According to HSE, Rb5AgAs2 [R-3m, rhombohedral] has a calculated band gap of 1.0 eV. At the r²SCAN+D4 level, the (11-20) surface of MgAgCl3 [R-3] (6.5 Å film) shows an ionization energy of 7.2 eV. At the GGA-PBEsol level, a neutral Nb-on-Zr antisite (4-fold site) in LaZr2NbO8 [I-4] (24-atom cell, from the pure elements) shows a formation energy of 3.2 eV. At the SevenNet-l3i5 (machine-learned potential) level, FeGaAl [I4mm, tetragonal] shows a bulk modulus of 142 GPa.